First-principles data

When the sulfur–ruthenium neutral-atom pair in isolation (lowest electronic state found) is calculated with scalar-relativistic r2SCAN, the HOMO energy at 0.6 Å is -5.41 eV, the HOMO energy at 0.7 Å is -5.16 eV, the HOMO energy at 0.8 Å is -4.79 eV, the HOMO energy at 0.9 Å is -4.75 eV, the HOMO energy at 1 Å is -4.32 eV and the HOMO energy at 1.1 Å is -4.10 eV.